DFT-LDA predicts that ScAg4 (space group I4/m) has a DOS near E_F (about ±0.4 eV) of 0.353 states/eV per atom.
r²SCAN predicts that Na substituting for Si (6-fold site) in Pt2Si3 (space group P63/mmc) (1 in 18) has a DOS near E_F (about ±0.4 eV) of 0.283 states/eV per atom.
mBEEF gives substitutional zirconium on the nickel site (14-fold site) in Ni₂Ge (space group P6₃/mmc) (1 out of 24) a DOS near E_F (about ±0.4 eV) of 0.549 states/eV per atom.
HSE predicts that BiIn₆Sb₂Se₃ (space group C2/m) has a DOS near E_F (about ±0.4 eV) of 0.278 states/eV per atom and a highest Γ-point phonon frequency of the simulation cell of 163.8 cm^-1.